Simulation summary

With r2SCAN+rVV10, we obtain for MoTa2As6 (C222, orthorhombic) a density of states N(E) averaged over approximately E_F ± 0.2 eV of 0.425 states/eV per atom.
Calculations on RuIr3O8 (Immm, orthorhombic) with hybrid DFT (HSE06) yield a density of states N(E) averaged over approximately E_F ± 0.4 eV of 0.337 states/eV per atom.
Calculations on Al6Nb (C2/m, monoclinic) (-1.6% uniaxial strain along [001]) with DFT-PBEsol yield a theoretical band gap of 0.00 eV.
Calculations on Co3BSn (Pm-3m, cubic) (+1.5% shear strain between [001] and [110]) with PBEsol+DMFT yield a largest persistent d-electron local moment in the paramagnet of 0.222 μB, a max. instantaneous d moment of 1.400 μB and a mass enhancement m*/m of 1.585.
Calculations on Ag2TlCsBr4 (I222, orthorhombic) with HSEsol yield a V/N of 34.4 Å^3/atom.
With OFR2, we obtain for TaRuPb2O6 (P4/mmm, tetragonal) (-1% biaxial strain in the (110) plane) a magnetic moment per atom of 0.10 μB per atom.
With SevenNet-0 (machine-learned potential), we obtain for GaCuHf (Pnma, orthorhombic) a formation enthalpy of -0.41 eV/atom.
With BEEF-vdW, we obtain for Co2NiPd (P21/m) (on the lattice of Co2NiCu) a magnetic moment per atom of 1.06 μB per atom.